DFT results

Within r²SCAN ΔSCF on r²SCAN+rVV10 geometries, a C atom (in CH2O2; bonded to H and 2 O, and to C of the surface) of reacted HCOOH (turned into C2H5O2 (with CH3 from the slab, on Si)) on amorphous SiO2 with 4.1 Si-CH3 per nm² (coverage 0.69 per nm²) (remark: its lab check passed, but had no case like this; one small patch, and a learned potential made the glass; other products may be lower) is found to have a C 1s binding energy (referenced to the vacuum level of the adsorbate-free surface, calibrated to one measured line) of 293.25 eV.